Simulation summary

r²SCAN molecular dynamics gives the recoil ejection of OH from the surface of chlorinated α-Al2O3(0001), with 5.1 terminal Cl and 5.1 bridging OH per nm² (COM kick to OH along the outward normal, E_recoil = 10.66 eV, 3 O-Al bonds to slab, group's O at depth 2.63 Å from topmost atom, A_cell = 1.37 nm², T = 0 K, one run) a magnetic moment enclosed by the atom-centred spheres of the OH at a simulation time of 63.67 fs of 0.77 μ_B, a magnetic moment enclosed by the atom-centred spheres of the OH at a simulation time of 78.91 fs of 0.77 μ_B and a magnetic moment enclosed by the atom-centred spheres of the OH at a simulation time of 94.5 fs of 0.73 μ_B.
r2SCAN meta-GGA predicts that an In atom (with a share of the trapped electrons; neighbours O at 2.14, 2.27, 2.34 and 2.42 Å; nearest metal Zn at 2.84 Å; 1.57 Å from the defect) at an O vacancy with one H 2.5 Å away (charge -1; as H on metal; the missing O was bonded to 2 In and 2 Zn; the metals nearest to the vacant site are In at 1.6 Å, In at 1.9 Å, In at 2.5 Å, Zn at 2.5 Å and Zn at 2.8 Å) in amorphous In-Ga-Zn-O (In:Ga:Zn = 5:1:6) (remark: such values missed their lab check, which had only other elements; a learned potential made the glass; it may ionize in a larger cell; metals trap two of the electrons, and in HSE06 such forms are almost never as stable as charge +1; includes a lasting rearrangement of the glass) has a ¹¹⁵In nuclear quadrupole coupling constant (C_Q) of -218 MHz and an electric-field-gradient (EFG) asymmetry η of 0.72.
HISS gives a Ga vacancy near the interface of pseudomorphic Al0.25Ga0.75N on GaN(0001) (1.0 Å into the Al0.25Ga0.75N from interface 2, the N face, (000-1), of GaN against Al0.25Ga0.75N, at a site bonded to 4 N) (remark: one site in one model; the defect moves or rebonds away from this site; a broken-symmetry spin state; the same calculation in HSE06 missed its lab check) a disproportionation energy U_eff for 2 D^q → D^(q+1) + D^(q−1), q = +1 of 1.09 eV.
DLPNO-CCSD(T)/CBS//B3LYP-D4 plus ωB97M-V/SMD solvation gives Si-O bond breaking by HF2⁻(aq) in SiO2 modeled as a Si(OSiH3)F2-OSiH3 cluster (associative pathway, 2 additional explicit waters, etchant concentration 1 mol/L) (remark: this method missed its lab check; in ωB97M-V/SMD it lies below a neighboring minimum, so is no barrier from that side) a G_rel of the 3rd TS (H transfer, T = 25 °C, zero at separated reactants) of 28.2 kJ mol⁻¹.
RPBE//r²SCAN+rVV10 predicts that the reaction Hf(NMe2)3* + F* + HNMe2(g) → Hf(NMe2)4* + HF(g) at a top Hf atom (originally bonded to 6 F; already out on the surface, 6.3 Å from its lattice site) on fluorinated (-111) surface of monoclinic HfO2 with 18.3 F atoms per nm² (rebuilt surface geometry, in-plane cell area 1.31 nm²) (remark: not checked against measurements; includes a rearrangement of the surface; the surface has many rebuilt forms, and lower ones may exist; the surface is metastable, as it has a lower form) has a reaction energy ΔE for taking up the ligand of 2.96 eV.
r2SCAN meta-GGA gives B substituting for Si at the (111)[1-10] Σ3 symmetric tilt grain boundary in fluorite-type NiSi2 (A = 0.88 nm² per solute) (remark: not checked against measurements) an effect of solute on work of separation, per solute atom, Rice-Wang (positive = cohesion-enhancing, negative = embrittling), ground-state solute site on either fracture surface of -0.32 eV, a change in work of separation per unit area (solute at its most stable site on either fracture surface) of -0.06 J/m^2 and a surface segregation energy from a substitutional site in bulk NiSi2, solute at its most stable site on either fracture surface (negative if bound) of -0.29 eV.
r²SCAN on r²SCAN+rVV10 geometries gives the reaction In-O + H2S → In-SH + H-O of one molecule with one In-O bond in InGaZnO4 in the amorphous state (at one representative 2.12 Å In–O bond, attacked In coordinated by 5 O, leaving O by 4 In at 90°, 99° and 117° to that bond) (remark: barely checked against measurements; a learned potential made the glass; other bonds change too; probably about 0.2 eV too low, to judge by coupled cluster on molecules; the search is unsure in glasses with a metal; includes the molecule's move from another atom, where it may react more easily; the attacked bond doesn't fully break) an activation energy Ea from the lowest-energy pre-reaction state at the bond of 0.55 eV.
HSE06 on r²SCAN geometries gives an O atom (bonded to 2 Ga and 1 Zn; 2.45 Å from the defect) at an O vacancy with one H 2.2 Å away (charge -1; as H on metal; the missing O was bonded to 2 Ga and 1 Zn; the metals nearest to the vacant site are Ga at 1.2 Å, Zn at 1.9 Å, Ga at 2.4 Å, Ga at 2.7 Å and Zn at 3.1 Å) in a-GaZnO (Ga:Zn = 2:1) (remark: such values missed their lab check; a learned potential made the glass; metals trap two of the electrons) a ¹⁷O QCC (C_Q) of 4.06 MHz.